First-principles data

| crystal | functional | remark | 5-fold coordinated Sn fraction [%] | 6-fold coordinated Sn fraction [%] | 7-fold coordinated Sn fraction [%] |
|---|---|---|---|---|---|
| amorphous Al-Sn-Zn oxide (Al:Sn:Zn = 1:2:4) | r²SCAN | a learned potential made the glass; not checked against measurements | 29 | 70 | 1 |
| amorphous Sn-Zn oxide (Sn:Zn = 2:1) | r²SCAN | a learned potential made the glass; not checked against measurements | 21 | 76 | 4 |
| amorphous In-Sn oxide (In:Sn = 1:1) | r²SCAN | a learned potential made the glass; not checked against measurements | 22 | 76 | 2 |